DFT results

- HfK2I6 (space group R-3, rhombohedral): HSE06+D3 computed direct gap E_g,dir 3.276 eV
- ordered In0.25Al0.75Sb0.5As0.5 (space group Cm, monoclinic), -1.6% biaxial strain in the (010) plane: r²SCAN+D4 average volume per atom 26 Å^3/atom
- LiNa2CuO2 (space group I4/mmm): AFQMC cohesive energy E_c 3.488 eV atom⁻¹
- antimony phosphate (space group Cmcm, orthorhombic): DD-r²SCANH computed direct gap E_g,dir 6.455 eV